a Ge vacancy near the interface of SiO2 on Si0.5Ge0.5(001) strained to Si, 9.1 Å into the Si0.5Ge0.5 from interface 2, at a site bonded to 2 Ge + 2 Si | hybrid DFT (HSE06) (remark: one site in one model; one charge is only metastable; this method missed its lab check) | defect level (-3/-4) above E_V of a-SiO2 5.99 eV | trap depth below the conduction band of amorphous SiO2, -3/-4 transition 1.48 eV